Compound; Space group; Functional; Remark; Result
Al2CTe; R3m; DFT (PBEsol); without LO-TO splitting; highest phonon wavenumber at q = 0 (without LO–TO splitting) 687 cm-1
ordered Ge0.25Si0.75O2; #71; PBE0; -; "calculated maximum gap around the Fermi energy 6.708 eV; calculated energy separation between the highest filled and lowest empty states 6.708 eV"